With RPBE//rev-vdW-DF2, we obtain for the dissociation of adsorbed NH3 into adsorbed NH2 and H on Mo(110) with 1.7 preadsorbed Cp ligands per nm² (1.75 nm² surface supercell) (remark: the clean surface's cell may differ in width) an energy of the transition state less that on the clean surface, both relative to the gas of 0.32 eV.
With rev-vdW-DF2, we obtain for the reaction N2H4* → NH2NH* + H* on Ru(0001) precovered with 1.3 (EtCp) per nm² (1.59 nm² cell) (remark: this method missed its lab check on clean surfaces' barriers; the clean surface's cell may differ in width) an energy of the transition state less that on the clean surface, both relative to the gas of 0.30 eV.
Calculations on the dissociation of adsorbed Rh(CH2CHCH2)3 into adsorbed Rh(CH2CHCH2)2(CH2CHCH) and H on H-precovered Rh(111) (12.7 H atoms per nm²) (1.57 nm² surface supercell) with RPBE//rev-vdW-DF2 yield an energy of the transition state less that on the clean surface, both relative to the gas of 0.03 eV.